| formula | symmetry | case | theory | remark | result |
|---|---|---|---|---|---|
| low-density amorphous SiO2 | - | one Xe atom | rev-vdW-DF2 on r²SCAN+rVV10 geometries | not checked against measurements; the glass is a bond-switching model; in some cells the top is approximate, as no saddle converged | median permeation barrier over 5 cells (highest point on the lowest-barrier path through the glass, relative to the free gas) 0.50 eV; median diffusion barrier over 5 cells (highest point on the lowest-barrier path through the glass, relative to the lowest-energy site) 0.83 eV |
| β-Si3N4(0001) with surface densities of 6.0 nm⁻² for NH2 and 6.0 nm⁻² for NH | - | band of the rock of CH3 bonded to Si (mixed with the antisymmetric Si-C stretch of CH3 bonded to Si; the 2nd highest in wavenumber of 3 such; 2 modes per cell) at the reacting site after the step N-H* + SiMe3Cl → N-SiMe3* + HCl, 1.5 nm² cell | rev-vdW-DF2 | such values missed their lab check in r2SCAN+rVV10; the product may have lower forms | intensity-weighted band centre (harmonic) 757 1/cm |
| addition reaction WO2Cl2 + H2 → W(OH)2Cl2 in the gas phase | - | - | ωB97X-D3(BJ) | - | W Hirshfeld charge (first reactant) 0.78 e; H–H distance of the second reactant's reacting bond 0.76 Å; Mayer bond order of the reacting H–H bond in the second reactant 1.00 |
| hydroxyl-terminated α-Al2O3(0001) at a bridging OH coverage of 15.3 nm⁻² | - | O atom (in C2F3O2; bonded to C; accepting an H bond from O) of the adsorbed product of the step OH* + CF3COOH → O2CCF3* + H2O, coverage 0.73 per nm² | r²SCAN ΔSCF on r²SCAN+rVV10 geometries | not checked against measurements; the product may have lower forms | O 1s CLS in the initial-state approximation, relative to O bonded to C in isolated CF3COOH molecules -1.64 eV |
| 2H-MoS2 | - | H interstitial next to an O dopant on a S site, 2H polytype, at the measured lattice, charge +1, atom: S with 3 Mo at 2.39 to 2.41 Å, 4.2 Å from the defect | r2SCAN | - | net Bader charge on S in the ground state -0.61 e; Bader charge difference Δq of S (defective minus pristine crystal) 0.02 e |
| a-HfO2 (6.7 OH/nm²) | - | H2 adsorbed on a full inhibitor layer of ethanol (bound by EtOH + OH* → C2H5O* + H2O; 5.9 per nm²), 1.19 nm² cell | r²SCAN+rVV10 | one patch of a glass that a learned potential made; the reference surface relaxed to a lower form | minimum interatomic distance between H of the adsorbed molecule and Hf of the substrate surface 2.80 Å; Q_Bader(adsorbate) 0.00 e |
| Ni2Si | Pnma | B dopant on a Si site | RPBE | not checked against measurements | formation energy relative to the most stable B site in the extreme Ni-rich limit, where a native defect has zero formation energy 0.00 eV; formation energy relative to the most stable B site in the extreme Si-rich limit, where a native defect has zero formation energy 0.40 eV; defect formation energy relative to the lowest-energy B site, with chemical potentials halfway between their extremes 0.00 eV |
| the gas-phase dissociation RuH(CO)⁺ → RuH⁺ + CO | - | - | ωB97M-V//ωB97X-D3(BJ) | not checked against measurements; a ground state's spin is unsure | energy of dissociation at 0 K 2.31 eV |
| Cl/Si(001)-(2×1) | - | reaction PH3(g) + Cl* → PH2* + HCl(g) (exchange with a surface group; the two bonds swap partners) at a surface Ge atom next to Si, 2.36 nm² cell | transition-state theory on ωB97M-V//r²SCAN+rVV10 | not checked against measurements | log10 of the gas-surface reaction rate in s⁻¹ per free site at a reactant gas pressure of 1 Torr and 400 °C -3.0; log10 of the gas-surface reaction rate in s⁻¹ per free site at a reactant gas pressure of 1 Torr and 600 °C -1.8; log10 of the gas-surface reaction rate in s⁻¹ per free site at a reactant gas pressure of 1 Torr and 800 °C -0.9; log10 of the gas-surface reaction rate in s⁻¹ per free site at a reactant gas pressure of 1 Torr and 1000 °C -0.3 |
| clean (110) facet of Mo | - | tetrakis(dimethylamido)hafnium adsorbed on a full inhibitor layer of bis(dimethylamino)dimethylsilane (bound by SiMe2(NMe2)2 → SiC6H17N2* + ½ H2; 2.0 per nm²), less one molecule per cell,, 1.54 nm² cell | transition-state theory on rev-vdW-DF2//r²SCAN+rVV10 | not checked against measurements; the inhibitors move aside, over an unknown barrier; with estimated vibrations | activation energy for molecular desorption from the Arrhenius equation at 250 °C 1.14 eV; log10 of the molecular desorption rate constant in s⁻¹ at 150 °C 9.4; log10 of the molecular desorption rate constant in s⁻¹ at 250 °C 12.1 |
| amorphous InGaZnO_x (In/Ga/Zn molar ratio 2/3/1) | - | In atom (bonded to 5 O; 2.88 Å from the defect) at an O vacancy holding two H (charge +2; as one H on metal and a hydroxyl; the missing O was bonded to 2 In, 1 Ga and 1 Zn; nearest metals Ga at 1.8 Å, In at 2.2 Å, Zn at 2.5 Å, In at 2.5 Å and In at 3.6 Å) | r2SCAN | such values missed their lab check, which had only other elements; a learned potential made the glass; the sign means little, as η is near 1 | ¹¹⁵In quadrupolar coupling constant C_Q -76 MHz; asymmetry parameter η of the electric field gradient tensor 0.97 |
| gaseous NEt2 | - | name: diethylaminyl radical | ωB97X-D3(BJ) | - | smallest carbon-hydrogen bond distance 1.101 Å; longest bonded C–H distance 1.111 Å; internuclear distance of the C–C bond 1.523 Å; d(C-N) 1.440 Å |
| gallium substituting for zinc at the 180-degree domain wall on (21-30) in wurtzite ZnO | - | an IDB* with a kink every 2½ cells, whose step moves those kinks, charge +1, one defect per 89 Å² of wall | r²SCAN on r²SCAN+rVV10 geometries | not checked against measurements; uncorrected for its images' field, which can attract the wall | activation energy of the single wall step that crosses the defect, taken in the easier direction 0.554 eV; ΔE‡ of the domain-wall step through the defect, harder direction 0.555 eV; overall energy barrier for the domain wall to pass the defect, easier direction 0.570 eV; ΔE_barrier for the DW to pass the defect, overall, harder direction 0.625 eV |
| Ru9Zn7Sb8 | Fm-3m | r2SCAN structure | r²SCAN + Boltzmann transport with a constant mean free path | this method missed its lab check; the mean Hall coefficient's sign depends on the scattering that is assumed; the bands' parts of the mean Hall coefficient nearly cancel, so unequal scattering could change even its sign | ordinary low-field Hall coefficient RH at 295 K (negative for electrons) 3.01 ×10⁻¹⁰ m³/C |
| the Σ13 (431)[-111] symmetric tilt grain boundary in CsCl-type IrAl | - | - | r²SCAN + Landauer transport | this method missed its lab check on pure metals' clean boundaries; may not be converged | resistance-area product 9.48 fΩ m²; electron reflection coefficient R (mean) 74.6 %; Landauer conductance per unit cross-sectional area 0.07874 ×10¹⁵ S/m² |
| AsF2 + Cl channel of gas-phase AsF2Cl dissociation | - | - | CCSD(T)//ωB97X-D3(BJ) | not checked against measurements | D_0 3.46 eV |